Calculated properties

- CH3CH* on Rh(211): rev-vdW-DF2 total net Bader charge summed over the adsorbate atoms -0.14 e, work function change upon adsorption at one adsorbate per 1.07 nm² -0.29 eV, highest harmonic wavenumber of the adsorbate 2968 1/cm
- Ru(C2H5) adsorbed on Ru(10-11): rev-vdW-DF2 total net Bader charge summed over the adsorbate atoms 0.02 e, work function change upon adsorption at one adsorbate per 0.93 nm² -0.51 eV, highest harmonic wavenumber of the adsorbate 3014 1/cm
- Si2H6 adsorbed on the Mo(110) surface precovered with 5.3 × 10^14 Br atoms/cm², simulation cell of 1.12 nm² in the surface plane: rev-vdW-DF2 (remark: an adsorbed state may be short-lived; only a state on top of the layer, and a chemisorbed one may have been missed; it may split as it lands) total net Bader charge summed over the adsorbate atoms -0.01 e, work function change upon adsorption, ΔΦ 0.02 eV, highest harmonic wavenumber of the adsorbate 2161 1/cm